1. monoclinic In$_3$Al$_5$P$_6$Sb$_2$ (Cm, No. 8): WC density of electronic states g(E) within roughly 0.4 eV on either side of the Fermi level 0.090 states/eV per atom
2. D019 Ti3Sn (P63/mmc): vdW-DF-C09 density of electronic states g(E) within roughly 0.4 eV on either side of the Fermi level 1.227 states/eV per atom
3. monoclinic MgCuInTe$_3$ (010) (Cm, No. 8), 8.9 Å thick: r²SCAN E$_{surf}$ 0.34 J m-2
4. wurtz-stannite MgCu$_2$SiSe$_4$, gold incorporated on the copper sublattice, 1-in-8 replacement: r²SCAN+rVV10 computed maximum gap around the Fermi energy 1.331 eV, computed gap between the highest occupied and lowest unoccupied levels 1.331 eV
5. L12 Ni3Fe (Pm-3m), Mg substituting for Ni, 1 in 24: GGA-PBEsol a 3.508 Å, average distance from the dopant site to its 12 nearest neighbors 2.534 Å, per-atom volume change ΔV/V$_0$ 1.611 %
6. Y6BSe3S2 (C2/m): HSE (remark: doubtful: it includes the strain energy of another functional's geometry) E$_{form}$ -1.91 eV/atom
7. tetragonal Sr$_2$RuZnO$_6$ (I4/m, No. 87), neutral oxygen vacancy defect (6-fold site), 40-atom cell, μ$_i$ = μ$_i$(pure element): r²SCAN defect formation energy 1.25 eV
8. tetragonal Sc$_2$Ti$_2$Sn$_2$N (001) (I4/mmm, No. 139), 22.1 Å thick: r²SCAN density of electronic states g(E) within roughly 0.2 eV on either side of the Fermi level 0.715 states/eV per atom
9. Ba6NO3F2 (C2/m), neutral Ba vacancy (site 2 of 2), 36-atom cell: DFT-LDA density of electronic states g(E) within roughly 0.4 eV on either side of the Fermi level 0.137 states/eV per atom
10. cubic TaRhCuGa (110) (F$\bar{4}$3m, No. 216), 4.3 Å thick: HSE work function Φ 4.24 eV
11. monoclinic CuInGa$_3$ (010) (P2$_1$/m, No. 11), 5.8 Å thick: HSE work function Φ 4.42 eV
12. hexagonal La$_2$PdNiSb$_2$ (P$\bar{6}$m2, No. 187): r²SCAN a 4.531 Å, c-axis length 8.350 Å, density 7.679 g/cc, nearest-neighbor distance averaged over all atoms 2.855 Å, shortest interatomic distance d$_{min}$ 2.616 Å
13. double perovskite Ba$_2$ZnWO$_6$, neutral oxygen vacancy defect, 30-atom cell, μ$_i$ = μ$_i$(pure element): r²SCAN defect formation energy 5.85 eV
14. Ag$_5$Al, slab model of the (11$\bar{2}$0) surface, around 9 Å thick, {110} surface in the parent cubic setting, substitutional Cd on the outermost Ag sites: HISS computed electronic band gap 0.00 eV
15. tetragonal Ru$_2$ZnAl$_3$ (101) (P4/mmm, No. 123), 11.7 Å thick: r²SCAN density of electronic states g(E) within roughly 0.2 eV on either side of the Fermi level 0.274 states/eV per atom
16. monoclinic BaYF$_5$ (C2/c, No. 15), selenium incorporated on the fluorine sublattice (2-fold site), 1-in-20 replacement: HSE12 computed maximum gap around the Fermi energy 3.982 eV, computed gap between the highest occupied and lowest unoccupied levels 2.444 eV, net magnetic moment of the simulation cell (spin only) 1 μ_B, maximum local spin moment 0.545 μ_B
17. In4GaAs5 (I-4), (100) surface, 19.0 Å film: MS0 electron affinity χ 3.81 eV
18. ZrTiO4 (P21), (001) surface, 10.2 Å film: GGA-PBEsol valence band maximum below the vacuum level 4.06 eV
19. orthorhombic Cr$_5$Al (Cmmm, No. 65): GGA-PBEsol (remark: doubtful) lowest zone-centre optic mode frequency (negative when imaginary) 175.7 cm⁻¹
20. monoclinic Li$_5$AuO$_4$ (C2/m, No. 12): GGA-PBEsol computed maximum gap around the Fermi energy 2.050 eV, computed gap between the highest occupied and lowest unoccupied levels 2.050 eV
21. tetragonal HgS (P4$_2$/mnm, No. 136), neutral sulfur vacancy defect, 32-atom cell, Hg-rich growth conditions: GAM defect formation energy 0.81 eV
22. hexagonal Sr$_3$MnN$_3$ (0001) (P6$_3$/m, No. 176), 13.0 Å thick: r²SCAN net spin moment 0.29 Bohr magnetons per atom
23. 15R-ZnS, bromine incorporated on the sulfur sublattice (site 1 of 5), 1-in-15 replacement: r²SCAN a 3.846 Å, c-axis length 47.37 Å, average distance from the dopant site to its 4 nearest neighbors 2.654 Å, per-atom volume change ΔV/V$_0$ 3.312 %
24. CuIn5 (I4/mcm), (100) surface, 7.0 Å film: HSE work function Φ 4.01 eV